Q: What does r2SCAN give for RbScGeCl6 (P312, No. 149) ((10-10) biaxial strain, ε = -0.75%)?
A: The strain energy Es is 0.172 meV atom⁻¹ and the direction-averaged in-plane stress σip (positive for tension) is -0.121 GPa.